According to DFT-r2SCAN, La4O4Se3 [No. 38] has a mean lattice thermal conductivity with one isotope of each element at 300 K by the Boltzmann equation in r2SCAN of 4.50 W/(m K) and a share of the heat-carrying phonons' scattering that is by four-phonon collisions at 300 K by the Boltzmann equation in r2SCAN of 5 %.

At the r2SCAN+rVV10 level, Tl3InCl4 [No. 25] shows a volume of 29.2 Å³ per atom.

At the DFT-r2SCAN level, FeSe (iron monoselenide) [No. 129] shows a mean electron effective mass of 2.69 electron masses.

According to DD-RSH-CAM with spin-orbit coupling, KTl2GaF6 [No. 225] has a calculated excess of the least direct gap over the band gap by DD-RSH-CAM of 0.00 eV.

At the DFT-r2SCAN level, Lu3GaZr2F20 [No. 1] shows a static dielectric constant of 6.5.

According to r2SCAN+rVV10, Mn3As2 [No. 137] has a density-of-states mass of the electrons of 3.95 mₑ, an electron mass in the lightest direction of 1.89 mₑ, an electron mass in the heaviest direction of 3.51 mₑ, an electrons' distance to the next band at their edge of 0.00 eV, a density-of-states mass of the holes of 2.48 mₑ and a hole mass in the lightest direction of 0.45 mₑ.

At the DFT-r2SCAN level, KNbB2O6 [No. 31] shows an electronic permittivity of 3.18.

According to DFT-r2SCAN, SrRu2Sb2 [No. 139] has a mean ε2 of the transitions between bands from 800 to 2500 nm of 16.0, a mean absorption of a small sphere in water from 700 to 1350 nm of 6.6 μm² per μm³ and a mean absorption of a small sphere in water from 400 to 700 nm of 17.7 μm² per μm³.